A C atom (bonded to 3 Si at 1.78 to 1.79 Å; 0.0 Å from the defect's centre; 0.9 Å into the 4H-SiC from the interface at the C face (000-1) of 4H-SiC) at a C dangling bond (backed by three Si) (charge -1; 0.9 Å into the 4H-SiC from the interface at the C face (000-1) of 4H-SiC) in a stack of SiO₂/4H-SiC stack with (0001) and (000-1) interfaces (model 4) was studied in HSE06 (remark: one small model of the interface), where its C IAO charge (ground state) equals -1.20 e.